We ran PBEsol on Pb4CdHgS4Se2 (space group P1) and found that its energy of formation is -0.4 eV/atom. When ZnHg5Se4Te2 (space group P3m1) is calculated with LDA, the energy of formation is -0.2 eV/atom. We ran HSE06 on BaPtAl3 (space group I4mm) and found that its energy of formation is -0.7 eV/atom. When HfTiPd4Al2 (space group P-6m2) is calculated with PET-OMat-S (machine-learned potential), the energy of formation is -0.8 eV/atom. When CaLiZrIn (space group F-43m) is calculated with BEEF-vdW, the energy of formation is 0.0 eV/atom. We ran HSE06 on ordered Rb1.5K0.5O (space group P-4m2) and found that its energy of formation is -0.9 eV/atom. When CdZrZnSn (space group Pmmm) is calculated with BLYP (remark: doubtful: it includes the strain energy of another functional's geometry), the energy of formation is -0.1 eV/atom. We ran HSE06 on Nb2Co (space group I4/mcm) and found that its energy of formation is 0.0 eV/atom. We ran MACE-MPA-0 (machine-learned potential) on Ag5Sn (space group R32) and found that its energy of formation is 0.0 eV/atom. When SrCoF6 (space group R-3m) is calculated with r2SCAN, the energy of formation is -2.8 eV/atom. When ordered ScSe0.5S0.5 (space group R3m) is calculated with SCAN+rVV10, the energy of formation is -1.9 eV/atom. When ZnCd2O3 (space group Cc) is calculated with r2SCAN, the energy of formation is -1.3 eV/atom. We ran LDA on CaRuO3 (space group Cmcm) (remark: doubtful: it includes the strain energy of another functional's geometry) and found that its energy of formation is -2.2 eV/atom. When Mg2PdO4 (space group Cmmm) is calculated with PBEsol, the energy of formation is -1.8 eV/atom. We ran HSE06 on LaCuGa2Al (space group Imm2) (remark: doubtful: it includes the strain energy of another functional's geometry) and found that its energy of formation is -0.6 eV/atom. We ran vdW-DF-cx on Au3In (space group P4/mmm) and found that its energy of formation is -0.1 eV/atom.